DFT results

At the HSE06 hybrid DFT level, cubic Al (aluminum) [#225] (uniaxial strain ε = -1.2% along [111]) shows a density of electronic states g(E) within roughly 0.2 eV on either side of the Fermi level of 0.349 states/eV per atom, a mean magnitude of the group velocity on the Fermi surface of 16.23 10⁵ m/s, a total energy per atom referenced to zero strain of 0.506 meV per atom and a uniaxial stress (+ tensile, − compressive) of -1.440 GPa.
At the DFT (PBEsol) level, trigonal ordered Mg1.5Zn0.5CuSi [#156] shows a density of electronic states g(E) within roughly 0.2 eV on either side of the Fermi level of 0.292 states/eV per atom.
According to r²SCAN+SOC, orthorhombic IrRhIn2 [#47] has a density of electronic states g(E) within roughly 0.2 eV on either side of the Fermi level of 0.306 states/eV per atom and a mean magnitude of the group velocity on the Fermi surface of 6.358 10⁵ m/s.
At the vdW-DF-cx level, tetragonal NiPtB2 [#119] (pressure: 4.5 GPa) shows a density of electronic states g(E) within roughly 0.2 eV on either side of the Fermi level of 0.145 states/eV per atom.
According to HISS, cubic W2Rh [#227] has a density of electronic states g(E) within roughly 0.2 eV on either side of the Fermi level of 0.397 states/eV per atom, an arithmetic mean of the Voigt and Reuss shear moduli of 100.5 GPa, an aggregate Young's modulus Y (VRH) of 268.5 GPa, an elastic constant C11 of 389.2 GPa, an elastic constant C12 of 214.5 GPa and an elastic constant C44 of 110.3 GPa.
According to AM05, hexagonal VCoGe [#194] (-1.6% biaxial strain parallel to (0001)) (remark: doubtful: the average over energy may be far from the value at the Fermi level itself, and can even change the other way) has a density of electronic states g(E) within roughly 0.2 eV on either side of the Fermi level of 1.052 states/eV per atom.
According to AM05+SOC, cubic Cu3PS4 (copper thiophosphate) [#215] (same cell size and shape as Cu3PSe4) has a density of electronic states g(E) within roughly 0.2 eV on either side of the Fermi level of 0.206 states/eV per atom.
According to HISS+SOC, tetragonal Ag2Ni3Zn [#123] (remark: doubtful: it relaxed to a cell whose proportions differ from the given one's by over 8%) has a density of electronic states g(E) within roughly 0.2 eV on either side of the Fermi level of 0.241 states/eV per atom.
According to HSE06 hybrid DFT, orthorhombic Ta3TiW4 [#65] has a density of electronic states g(E) within roughly 0.2 eV on either side of the Fermi level of 0.756 states/eV per atom.
At the BLYP level, monoclinic Ni3PdAg [#15] shows a density of electronic states g(E) within roughly 0.2 eV on either side of the Fermi level of 1.457 states/eV per atom, a spin polarisation of the electronic states near the Fermi level of -75.07 % and a maximum atom-resolved spin moment of 0.640 μB.
At the HSE06 hybrid DFT level, orthorhombic WNi2 [#71] shows a density of electronic states g(E) within roughly 0.2 eV on either side of the Fermi level of 0.395 states/eV per atom, a mean magnitude of the group velocity on the Fermi surface of 6.241 10⁵ m/s, an arithmetic mean of the Voigt and Reuss shear moduli of 116.8 GPa, an aggregate Young's modulus Y (VRH) of 307.5 GPa, a VRH Poisson's ratio of 0.316 and an isotropic aggregate VP of 5.598 km s⁻¹.
According to optB88-vdW, Ca3ZnAl3Ga2 [P-62m] (on the lattice of Ca3ZnAl3Sn2) has a density of electronic states g(E) within roughly 0.2 eV on either side of the Fermi level of 0.499 states/eV per atom.
According to SOGGA, BaYSb [P4/nmm] (on the lattice of BaCaSb) (remark: doubtful: the average over energy may be far from the value at the Fermi level itself, and can even change the other way) has a density of electronic states g(E) within roughly 0.2 eV on either side of the Fermi level of 1.641 states/eV per atom.
At the r2SCAN meta-GGA level, cubic CaYPdAg [#216] shows a density of electronic states g(E) within roughly 0.2 eV on either side of the Fermi level of 0.601 states/eV per atom, a mean magnitude of the group velocity on the Fermi surface of 6.698 10⁵ m/s, a direction-averaged Drude plasma frequency of 5.832 eV and a bulk resistivity × MFP, directional mean of 10.36 10⁻¹⁶ Ω m².
According to optB88-vdW, Ag3CuAl2 [Pm] has a density of electronic states g(E) within roughly 0.2 eV on either side of the Fermi level of 0.248 states/eV per atom.
At the WC level, hexagonal TaV2C [#194] shows a density of electronic states g(E) within roughly 0.2 eV on either side of the Fermi level of 1.033 states/eV per atom.
At the r2SCAN meta-GGA level, B2 ruthenium aluminide shows a density of electronic states g(E) within roughly 0.2 eV on either side of the Fermi level of 0.761 states/eV per atom, a mean magnitude of the group velocity on the Fermi surface of 5.813 10⁵ m/s, a direction-averaged Drude plasma frequency of 8.049 eV and a bulk resistivity × MFP, directional mean of 5.536 10⁻¹⁶ Ω m².
According to HSE06 hybrid DFT, tetragonal TiVGe [#139] (+1% strain along the [100] axis, no transverse cell relaxation) has a density of electronic states g(E) within roughly 0.2 eV on either side of the Fermi level of 0.422 states/eV per atom, a total energy per atom referenced to zero strain of 0.907 meV per atom and a uniaxial stress (+ tensile, − compressive) of 1.875 GPa.
At the rMS-RPBEl level, rhombohedral Ba2Co2Zn [#166] shows a density of electronic states g(E) within roughly 0.2 eV on either side of the Fermi level of 0.947 states/eV per atom, a spin polarisation of the electronic states near the Fermi level of 1.12 % and a maximum atom-resolved spin moment of 1.531 μB.
At the LAK level, CsCl-type TiRu (+2.25% shear deformation between [001] and [110]) shows a density of electronic states g(E) within roughly 0.2 eV on either side of the Fermi level of 0.206 states/eV per atom, a mean magnitude of the group velocity on the Fermi surface of 7.104 10⁵ m/s, a total energy per atom referenced to zero strain of 2.204 meV per atom and a stress in shear of 2.097 GPa.
At the DFT (PBEsol) level, trigonal Sn2PbSi [#156] (pressure: 1.5 GPa) shows a density of electronic states g(E) within roughly 0.2 eV on either side of the Fermi level of 0.203 states/eV per atom.
According to LDA (VWN), MoPt3Al2 [P4/mmm] (on the lattice of MoRu3Al2) has a density of electronic states g(E) within roughly 0.2 eV on either side of the Fermi level of 0.769 states/eV per atom and a maximum atom-resolved spin moment of 0.000 μB.
According to HSE06 hybrid DFT, CrB-type vanadium monoboride [#63] ((100) biaxial strain, ε∥ = +2.4%, ε⊥ = 0) has a density of electronic states g(E) within roughly 0.2 eV on either side of the Fermi level of 0.228 states/eV per atom, a mean magnitude of the group velocity on the Fermi surface of 4.760 10⁵ m/s, a total energy per atom referenced to zero strain of 23.45 meV per atom and an avg. in-plane stress (+ = tension) of 16.86 GPa.
At the GAM level, Pd2Ga2Al [P-3m1] shows a density of electronic states g(E) within roughly 0.2 eV on either side of the Fermi level of 0.266 states/eV per atom.